an isolated pair of neutral Sc and Kr atoms (lowest electronic state found, spin-unrestricted) was studied in scalar-relativistic LDA (remark: unlike r2SCAN's), where its 2M_S at R = 1 Å equals 1, its 2M_S at R = 1.1 Å equals 3 and its 2M_S at R = 1.2 Å equals 1. Within DFT-r2SCAN, the vacancy-Si pair (V_C–Si_C) in 4H-SiC (#186) (4H polytype, charge 0, C1 symmetry, local vibrational mode: the 2nd highest of 2, in a phonon gap) (remark: its lab check passed, but had no case like this) is found to have a harmonic frequency ω of 650 cm⁻¹. Within binary-encounter-Bethe (BEB) theory on Hartree-Fock orbitals with an ωB97M-V threshold, gaseous AuMe3(PMe3) (name: trimethyl(trimethylphosphine)gold) (remark: not checked against measurements; Hartree-Fock's electronic state may differ from DFT's) is found to have a total electron-impact ionization cross section at 10 eV of 0.589 Å², a total electron-impact ionization cross section at 12 eV of 1.41 Å², a total electron-impact ionization cross section at 15 eV of 3.63 Å², a total electron-impact ionization cross section at 20 eV of 9.51 Å², a total electron-impact ionization cross section at 30 eV of 18.2 Å² and a total electron-impact ionization cross section at 50 eV of 25.4 Å². An O atom (bonded to 1 In, 1 Ga and 2 Zn at 1.83 to 2.30 Å) in amorphous InGaZnO4 of low density (5.53 g/cm³) (defect-free, quenched sample 6) was studied in DFT-r2SCAN (remark: such values missed their lab check; a learned potential made the glass), where its ¹⁷O QCC (C_Q) equals -3.70 MHz and its EFG asymmetry parameter η equals 0.35.